Compound, Symmetry, Case, Functional, Remark, Result
C2H2N6, P21/c, -, an optimally tuned hybrid (PBE-based), -, calculated energy difference ΔEg between the smallest direct and fundamental band gaps using the optimally tuned (OT) hybrid 0.00 eV; optimally tuned αSR 47.4 %; WF spread Ω for the orbital used to tune the hybrid 4.87 Å²
Fe7Ti3O15, P-1, "(11-6) surface, on: cation", r2SCAN+U, with the H2O split, E_ads(H2O) on a metal or metalloid ion -1.68 eV; E_ads(CO) − E_ads(H2O) on a metal or metalloid ion 1.25 eV
ordered Mg0.9375Cd0.0625Te0.5S0.5, #5, -, HSEsol, -, formation energy -1.23 eV atom⁻¹
Sc4N2S3, #12, -, r²SCAN, -, rigidity modulus 58 GPa; E 145 GPa
LiNO3, #167, (10-14)-oriented surface, r²SCAN, -, surface energy γ 0.21 J m⁻²
LaRh2Ge, #63, (010)-oriented surface, "RPA, on RPBE's structures", -, RPA adsorption energy of CO -1.39 eV
SrAuSn3, #107, -, r²SCAN, -, rigidity modulus 11 GPa; E 30 GPa
Au2SiO3, #19, -, HSE, -, calculated Eg (direct) 2.15 eV
AgW23N48, #5, -, r²SCAN, -, density 5.69 g/cm^3; formation energy ΔEcp relative to the most competing phases 306 meV/atom; cohesive energy per atom 5.92 eV atom⁻¹; DOS at the Fermi level 0.16 per eV per atom
C5H7ON3S·3H2O, P-1, Cr on C's site, "r2SCAN+rVV10, against HSE06's band edges", -, EC − ED 3.65 eV; acceptor ionization energy 2.68 eV; deepest defect level measured from the nearest band edge 1.52 eV; peak emission energy Eem of the defect 1.74 eV; classical carrier capture barrier ΔEb 0.80 eV
V2Se, #129, (001)-oriented surface, r²SCAN, -, r2SCAN-calculated hydrogen adsorption energy ΔE_H 0.76 eV
YHfN2, #166, interstitial Ne (Ne_{i}), r²SCAN, -, Ne–host binding energy for a single guest atom -6.11 eV; ΔV_rel(Ne_i) 12.3 Å3; change in total magnetization of the cell upon insertion of one Ne atom 0.00 Bohr magnetons
Ti5N2, #15, -, r²SCAN, -, elongation of the Wulff shape 1.08; equilibrium morphology flatness 1.03; largest {hkl} Wulff area fraction 24 %; average surface energy of the equilibrium crystal shape 2.354 J m⁻²; E_form (5 nm NP) -0.976 eV atom⁻¹; Wulff shape sphericity Ψ 0.95
Lu3BC3, #63, -, r²SCAN, -, formation energy -0.64 eV atom⁻¹
TaGe2, #180, (11-21)-oriented surface, "BEEF-vdW, on RPBE's structures", -, adsorption energy ΔE_O calculated with the BEEF-vdW functional -1.22 eV
Ca4N2S, #62, neutral vacancy on the N sublattice (V_{N}), r²SCAN, -, vacancy-induced Δμ_tot 1 Bohr magnetons
Mg11Mn2O13, #2, -, r2SCAN+U, -, formation energy -2.87 eV atom⁻¹
BaGeTeO6, #188, (10-13)-oriented surface, r2SCAN+rVV10, -, surface energy γ 1.12 J m⁻²
tetragonal GeS2, #122, (112)-oriented surface, r2SCAN+rVV10, -, surface energy γ 0.59 J m⁻²
anti-Th3P4-type La4Sb3, -, (411)-oriented surface, r²SCAN, -, surface energy γ 0.89 J m⁻²
Li7Pd5, #12, -, r²SCAN, -, atomic volume 14.0 Å^3/atom
Bi12SnO20, I23, -, HSE, -, "electron Fermi-surface complexity factor calculated with the HSE06 hybrid functional 2.3; me* (HSE06, lightest direction) 0.99 m0; HSE06 electron effective mass along the heaviest direction 0.99 m0; HSE06 minimum direct CB1–CB2 splitting near the CBM 0.00 eV; assured Fermi surface complexity factor for electrons from HSE06 2.3; assured HSE06 electron DOS effective mass 1.72 m0"
TlDyTe4, #125, (001)-oriented surface, "HSE06, as a correction to r2SCAN+rVV10", 4f levels left out, "ionisation energy calculated with HSE06 3.52 eV; EA (HSE06, most stable surface) 3.02 eV"
GeNbSe, #129, -, r²SCAN, -, atomic volume 19.9 Å^3/atom
TiO2-II, -, -, TASK, -, calculated smallest vertical gap minus fundamental gap at the TASK level 0.01 eV
LiCdInSe3, P21, -, r2SCAN+rVV10, -, rigidity modulus 14 GPa; E 38 GPa
BiTa7O19, P-6c2, interstitial P, "r2SCAN, against HSE06's band edges", -, EC − ED 1.05 eV; acceptor ionization energy 3.36 eV; deepest defect level measured from the nearest band edge 2.04 eV
double perovskite Ba2CoWO6, -, -, r²SCAN, -, formation energy -2.62 eV atom⁻¹
ordered GeTe0.5Se0.5, #160, -, r2SCAN+rVV10, -, formation energy -0.10 eV atom⁻¹
alumotantite (AlTaO4), -, (001)-oriented surface, the study of adsorption in HSE06+D4 (starting from r2SCAN's structures), -, adsorption energy E_ads of CO calculated using HSE06 with the D4 dispersion correction -0.61 eV
Cu2MgIn2S5, C2221, elements: metals, r²SCAN, -, minimum site-exchange energy of two unlike atoms 0.28 eV
spinel CdFe2O4, #227, -, r2SCAN+U, -, atomic volume 11.9 Å^3/atom